PBE run on scandium niobate (ScNbO4) [Cmmm], +1.5% strain along [100], no Poisson relaxation finished: mean nearest-neighbour distance = 2.021 angstrom, shortest bond length from Nb to its first coordination sphere = 1.986 angstrom, longest Nb–neighbour distance in the first coordination sphere = 2.029 angstrom
PBE run on Pu2C3-type lanthanum sesquicarbide, -1.5% strain along [111], no Poisson relaxation (remark: doubtful: the cells may differ in a second way, such as a distortion that only some of them made, so their differences needn't come from the stated change) finished: mean nearest-neighbour distance = 1.870 angstrom
PBE run on Nb2CuCo [P4/mmm], -3% strain along [110], no Poisson relaxation finished: mean nearest-neighbour distance = 2.648 angstrom, shortest bond length from Co to its first coordination sphere = 2.622 angstrom, longest Co–neighbour distance in the first coordination sphere = 2.724 angstrom
PBEsol run on bismuth chloride (BiCl3), atomically thin sheet, fixed YCl3 cell finished: mean nearest-neighbour distance = 2.714 angstrom, vertical distance between the top and bottom atoms = 3.138 angstrom, average Bi-site bond length (6 nearest neighbors) = 2.714 angstrom
PBE+D3(BJ) run on NbSnSe4 [P2/m], fixed NbSnS4 cell finished: mean nearest-neighbour distance = 2.583 angstrom, average Se-site bond length (3 nearest neighbors) = 2.630 angstrom
PBE run on CdZn3O4 [Cm], +2.25% biaxial strain in the (001) plane, other dimensions held finished: mean nearest-neighbour distance = 2.057 angstrom, shortest bond length from Zn to its first coordination sphere = 2.009 angstrom, longest Zn–neighbour distance in the first coordination sphere = 2.097 angstrom
r2SCAN run on ordered Hf0.125Ti0.875Si [Pm], -2.4% strain along [100], no Poisson relaxation finished: mean nearest-neighbour distance = 2.462 angstrom, shortest bond length from Si to its first coordination sphere = 2.371 angstrom, longest Si–neighbour distance in the first coordination sphere = 2.806 angstrom
PBEsol run on iron palladium (FePd) [P6_3/mmc], [1-100], [0001] shear strain component = +1.8% finished: mean nearest-neighbour distance = 2.621 angstrom, shortest bond length from Pd to its first coordination sphere = 2.618 angstrom, longest Pd–neighbour distance in the first coordination sphere = 2.669 angstrom
PBEsol run on CuSbBr4, atomically thin sheet finished: mean nearest-neighbour distance = 2.697 angstrom, vertical distance between the top and bottom atoms = 3.498 angstrom, unit-cell edge length a = 3.863 angstrom, cell length b = 6.919 angstrom, average Cu-site bond length (6 nearest neighbors) = 2.711 angstrom
r2SCAN run on zincblende aluminum antimonide, (001) in-plane biaxial strain of +3%, no out-of-plane cell relaxation finished: mean nearest-neighbour distance = 2.731 angstrom, shortest bond length from Sb to its first coordination sphere = 2.731 angstrom, longest Sb–neighbour distance in the first coordination sphere = 2.731 angstrom
PBE run on copper(II) bromide (CuBr2) [P2_1/c] finished: mean nearest-neighbour distance = 2.437 angstrom, cell length b = 5.965 angstrom, unit cell dimension c = 6.637 angstrom, β angle of the conventional unit cell = 117.3 deg, average Br-site bond length (2 nearest neighbors) = 2.469 angstrom
LDA run on LiNiGa [P-62m], on the lattice of TiNiGa finished: mean nearest-neighbour distance = 2.456 angstrom, average Li-site bond length (13 nearest neighbors) = 2.726 angstrom
PBE run on ordered Hf0.4Ti0.6N [I4/mmm], +3.6% strain along [001], no Poisson relaxation finished: mean nearest-neighbour distance = 2.157 angstrom, shortest bond length from N to its first coordination sphere = 2.087 angstrom, longest N–neighbour distance in the first coordination sphere = 2.460 angstrom
PBE run on wurtzite ZnO [P63mc], +5.4% shear strain between [0001] and [11-20] finished: mean nearest-neighbour distance = 2.002 angstrom, shortest bond length from O to its first coordination sphere = 2.002 angstrom, longest O–neighbour distance in the first coordination sphere = 2.013 angstrom
PBEsol run on MgBi [P-6m2], (0001) in-plane biaxial strain of +2%, no out-of-plane cell relaxation finished: mean nearest-neighbour distance = 3.162 angstrom, shortest bond length from Bi to its first coordination sphere = 3.162 angstrom, longest Bi–neighbour distance in the first coordination sphere = 3.162 angstrom
PBEsol run on ordered Si0.5Ge0.25Sn0.25 [Cm], [010], [100] shear strain component = +5.4% finished: mean nearest-neighbour distance = 2.430 angstrom, shortest bond length from Ge to its first coordination sphere = 2.393 angstrom, longest Ge–neighbour distance in the first coordination sphere = 2.651 angstrom